DFT results

Within DD-PBE0 on HSE06 geometries, Ta_Hf-N_O in Hf1 O4 Zr1 (space group Pc) (polar orthorhombic phase, Hf and Zr in alternate (001) planes, charge -1, spin 1/2, on the O site with 2 Hf and 2 Zr at a mean 2.19 Å, about C1 symmetry, nucleus: Ta with 1 N at 2.03 Å and 6 O at 2.06 to 2.35 Å, part of the defect and with the most spin) (remark: transition-metal guests' couplings missed their lab check; much of the isotropic part may be the PAW potential's error; the PAW potential made test molecules' isotropic parts too large; the orbital term is left out, and may be large; the isotropic part lacks core polarization) is found to have a ¹⁸¹Ta isotropic hyperfine constant a of -474 MHz.